Computed values

Calculations on Al/H co-substituted tetragonal ZrO2 of space group P42/nmc, with Al on 6.25% of cation sites and H on 3.12% of anion sites (zero external stress, random alloy modelled by one Zr30Al2O62H2 SQS) with r2SCAN+rVV10 yield an effective coordination number (ECN) of H of 3.0 and an average bond length of H of 2.137 Å.